r2SCAN+rVV10//rev-vdW-DF2 gives decomposition of adsorbed SiCl2N(CH3)2 to adsorbed N(CH3)2 and adsorbed SiCl2 on Co/Si-terminated CoSi(100) (remark: the same calculation in rev-vdW-DF2 missed its lab check; the slab's lower magnetic state isn't used) a forward activation barrier from the adsorbed reactant of 0.92 eV.
optB88-vdW//rev-vdW-DF2 predicts that the reaction CH3F* → CH3* + F* on Al-terminated RuAl(100) (remark: the same calculation in rev-vdW-DF2 missed its lab check; a structure isn't fully relaxed) has a forward activation barrier from the adsorbed reactant of 0.26 eV and an Ea,app (from the gas-phase reactant) of -0.08 eV.
optB88-vdW//rev-vdW-DF2 gives the reaction CoCp(CO)2* → CoCp(CO)* + CO* on Si-terminated CoSi2(111) (remark: the same calculation in rev-vdW-DF2 missed its lab check) a forward activation barrier from the adsorbed reactant of 0.88 eV and an Ea,app (from the gas-phase reactant) of -0.44 eV.
rev-vdW-DF2 gives BHOC(CH3)(CHC(CH3)(O))(ads) → BOC(CH3)(CHC(CH3)(O))(ads) + H(ads) on Rh(111) (remark: this method missed its lab check) a forward activation barrier from the adsorbed reactant of 0.02 eV.
r2SCAN+rVV10//rev-vdW-DF2 gives the dissociation of adsorbed CH3C(O)NCH2 into adsorbed CH3C(O)NCH and H on Ru(10-15) (remark: the same calculation in rev-vdW-DF2 missed its lab check) a forward activation barrier from the adsorbed reactant of 0.53 eV and an Ea,app (from the gas-phase reactant) of -3.06 eV.
RPBE//rev-vdW-DF2 predicts that the dissociation of adsorbed N2O into adsorbed NO and N on Cu(111) has a forward activation barrier from the adsorbed reactant of 1.96 eV and an Ea,app (from the gas-phase reactant) of 2.06 eV.
RPBE//rev-vdW-DF2 gives Rh(CH3NC(CH3)NCH2)* → Rh* + CH3NC(CH3)NCH2* on RhAl(110) (mixed Al/Rh termination) (remark: an earlier saddle may be higher) a forward activation barrier from the adsorbed reactant of 0.36 eV.
RPBE//rev-vdW-DF2 predicts that the reaction Al(C2H5)(acac)* → Al(C2H5)* + acac* on Al/Sc-terminated Al3Sc(111) (acac: acetylacetonate) (remark: the saddle has no imaginary mode on a rigid slab) has a forward activation barrier from the adsorbed reactant of 0.57 eV.
r2SCAN+rVV10//rev-vdW-DF2 predicts that the dissociation of adsorbed CH2CO into adsorbed CH2C and O on Ir(111) (remark: the same calculation in rev-vdW-DF2 missed its lab check) has a forward activation barrier from the adsorbed reactant of 1.44 eV and an Ea,app (from the gas-phase reactant) of -0.74 eV.
rev-vdW-DF2 gives the reaction SiH3I* → SiH2I* + H* on Si-terminated NiSi2(111) (remark: this method missed its lab check) a forward activation barrier from the adsorbed reactant of 0.49 eV and an Ea,app (from the gas-phase reactant) of 0.10 eV.
RPBE//rev-vdW-DF2 predicts that the reaction Si2H6* → SiH3SiH2* + H* on Si-terminated ZrSi2(021) (axes c < a < b) (remark: a pose with a barely broken bond is lower; the reactant is unbound in this method, so this means little) has a forward activation barrier from the adsorbed reactant of 0.08 eV.
RPBE//rev-vdW-DF2 predicts that the dissociation of adsorbed CHCHCCHCH into adsorbed CHCHCCHC and H on Ni(111) has a forward activation barrier from the adsorbed reactant of 0.80 eV.
r2SCAN+rVV10//rev-vdW-DF2 gives decomposition of surface-bound CH3CH2CH3 to CH3CH2CH2* and H* on Ru/Si-terminated CsCl-type RuSi (110) (remark: the same calculation in rev-vdW-DF2 missed its lab check) a forward activation barrier from the adsorbed reactant of 1.07 eV and an Ea,app (from the gas-phase reactant) of 0.64 eV.
r2SCAN+rVV10//rev-vdW-DF2 gives the splitting of surface-bound CH2C(CH)CH2 into surface-bound CH2C(C)CH2 and one hydrogen adatom on the (001) face of beta-Mo2N terminated by molybdenum and nitrogen (remark: the same calculation in rev-vdW-DF2 missed its lab check; the program warned about an electronic state) a forward activation barrier from the adsorbed reactant of 0.20 eV.
optB88-vdW//rev-vdW-DF2 gives the reaction SiCl3OH* → SiCl2OH* + Cl* on Si-terminated tetragonal WSi2(112) (remark: the same calculation in rev-vdW-DF2 missed its lab check) a forward activation barrier from the adsorbed reactant of 0.59 eV and an Ea,app (from the gas-phase reactant) of -0.04 eV.
optB88-vdW//rev-vdW-DF2 predicts that the reaction Al(iPr-amd)(C2H5)2* → Al(C2H5)2* + iPr-amd* on Al-terminated θ-CuAl2(001) (iPr-amd: N,N'-diisopropylacetamidinate) (remark: the same calculation in rev-vdW-DF2 missed its lab check; the saddle has no imaginary mode on a rigid slab; DFT didn't follow the whole path) has a forward activation barrier from the adsorbed reactant of 0.79 eV and an Ea,app (from the gas-phase reactant) of -0.40 eV.